Simulation summary

formula	symmetry	case	method	result
AuCuTi$_{2}$	P4mm	-	DFT (r2SCAN)	wavelength (dip in reflectance) 440 nm; reflectance (dip in reflectance) 46 %
Nb2Ru3Ir3	Pmmm	-	DFT (r2SCAN)	elastic constant (C11) 446 GPa; elastic constant (C12) 247 GPa; elastic constant (C13) 250 GPa; elastic constant (C22) 455 GPa; elastic constant (C23) 247 GPa; elastic constant (C33) 439 GPa
Cl$_{2}$H$_{12}$Sr$_{7}$	P$\bar{6}$	-	DFT (r2SCAN)	shear modulus 29.0 GPa; Young's modulus 70.3 GPa; Poisson ratio 0.21; density 3.42 g/cm³; hydrostatic bulk modulus 40.6 GPa; universal anisotropy index 0.01
CuMg7O8	P4/mmm	-	DFT (r2SCAN)	bulk modulus 171 GPa
B$_{2}$BaIrRh	I$\bar{4}$m2	193Ir Mössbauer spectrum	DFT (r2SCAN)	isomer shift against Ir metal (Ir) 0.49 mm/s
HgCdTe2	Pmn21	-	r²SCAN+rVV10	distance to the next valence band 0.00 eV
K6O2S	C2/m	-	r²SCAN+rVV10 shifted to the HSE06 gap	calculated onset above band gap 0.20 eV; onset of direct absorption at 10 per μm 2.98 eV; direct absorption at 589 nm 2.3 per μm; efficiency of an ideal solar cell 0.5 μm thick by direct absorption 20.9 %
La5Au4Ga	P4/mmm	-	DFT (r2SCAN)	permittivity at 633 nm (ε1) -7.1; permittivity at 633 nm (ε2) 18
AsCsF$_{6}$Fe	C2	-	r²SCAN+U	electron density of states mass 1.3 m_e; effective density of conduction states at 300 K 3.5e+19 per cm³; distance to the next conduction band of its spin 0.38 eV; distance to the conduction bottom of the other spin 0.04 eV; hole density of states mass 31 m_e; effective density of valence states at 300 K 4.3e+21 per cm³
PdRh$_{2}$Ta	P4/mmm	-	DFT (r2SCAN)	mean interband ε2 from 800 to 2500 nm 29
O$_{4}$SbY	P2$_{1}$/c	-	DFT (r2SCAN)	electron density of states mass 0.54 m_e; effective density of conduction states at 300 K 1e+19 per cm³; distance to the next conduction band 1.57 eV; hole mass 5.9 m_e; hole density of states mass 7.3 m_e; effective density of valence states at 300 K 4.9e+20 per cm³
GeMg$_{6}$O$_{8}$	Fm$\bar{3}$m	-	DFT (r2SCAN)	bulk modulus 151 GPa